DFT results

When HfW3C2As2 in P3m1 is calculated with r2SCAN+rVV10 (remark: doubtful: it includes the strain energy of another functional's geometry), the ΔHf is -0.2 eV/atom.

When Cs2TaOBr4Cl in I4mm is calculated with r2SCAN meta-GGA, the ΔHf is -2.0 eV/atom.

We ran rVV10 on Ti6ZnSn in Pm-3 and found that its ΔHf is -0.2 eV/atom.

We ran RPA@r2SCAN on LiAsF6 in Fm-3m and found that its ΔHf is -2.5 eV/atom.

We ran PET-MAD-S 1.6 (machine-learned potential) on SnHfF6 in Fm-3m and found that its ΔHf is -3.4 eV/atom.

When In4Ga2P3As3 in Pmm2 is calculated with DFT (PBEsol), the ΔHf is -0.2 eV/atom.

We ran r2SCAN+rVV10 on FePt2Hg intermetallic in P4/mmm (remark: doubtful: it includes the strain energy of another functional's geometry) and found that its ΔHf is -0.2 eV/atom.

When Ba2Cd2Cu4ZnHg in C222 is calculated with r2SCAN meta-GGA, the ΔHf is -0.1 eV/atom.

When MnCo2 intermetallic in Fd-3m is calculated with r2SCAN meta-GGA, the ΔHf is -0.1 eV/atom.

We ran MACE-MPA-0 (machine-learned potential) on In2Al5As4Sb3 in R3m and found that its ΔHf is -0.3 eV/atom.

We ran HSE06 hybrid DFT on YTiRh2 intermetallic in P4/mmm and found that its ΔHf is -1.0 eV/atom.

We ran r2SCAN meta-GGA on hafnium tantalum phosphide (HfTa3P2) in I4mm and found that its ΔHf is -0.7 eV/atom.